First-principles data

* hexagonal NbSiC₂ in P6₃mc, #186, under an applied pressure of 20 GPa: PBEsol density of states within about 0.2 eV of the Fermi level 0.401 states/eV per atom
* orthorhombic ZnPbSSe in Pmm2, #25: PBE (remark: doubtful: the gap is so narrow that the bands may be inverted) electron effective mass 0.33 m_e
* spinel cobalt(II) chromite, -0.8% (001) biaxial strain: PBEsol density 5.297 g/cm³, mean distance to the nearest neighbour 1.961 Å, shortest distance from Co to its first shell of neighbours 1.952 Å, longest distance from Co to its first shell of neighbours 1.952 Å, strain normal to the (001) plane 0.959 % [observed: unstrained CoCr2O4 (cubic, Fd-3m): density 5.14 g/cm³]
* Ge3Si in P21/m: PET-OMAD-S (machine-learned potential) volume 22.0 Å³/atom
* tetragonal Sn₄RuMg in I4/mcm, #140, +1.2% (001) biaxial strain: PBE strain normal to the (001) plane -0.595 %
* ZrTiPd2Si4 in Pm, +2% biaxial strain in the (100) plane: PET-OMAD-S (machine-learned potential) energy relative to the unstrained cell 4.762 meV/atom, mean in-plane stress, positive in tension 2.182 GPa
* InSbSe2Te in R3m: PBE+D3(BJ) volume 27.4 Å³/atom
* WO3 in Cmcm: PBE (remark: doubtful) hole mass (harmonic mean over directions) 1.649 m_e